First-principles data

Q: What does DFT (r2SCAN) give for SrMgZnF6 [#149]?
A: The computed energy band gap is 6.33 eV.